Calculated properties

r2SCAN meta-GGA gives TaCuGe (No. 139) a calculated E_g of 0.00 eV.
GGA-PBEsol gives PbCaBa2Te4 (No. 10) a bulk modulus K of 37 GPa.